| crystal | case | method | interatomic distance r(Ge-N) for the bond to the departing group [Å] | Ge–O distance to the incoming group [Å] | angle θ between the newly formed bond and the bond to the leaving group (LG) [°] |
|---|---|---|---|---|---|
| the second intermediate in the aqueous cleavage of the Ge-N bond of GeF3-NH2 (a cluster model of the oxidised surface of a nitride of Ge) by HF2⁻ | 3 further explicit waters, etchant at 1 mol/L, associative path; at this point: adduct | B3LYP-D4/C-PCM | 1.866 | 1.795 | 120 |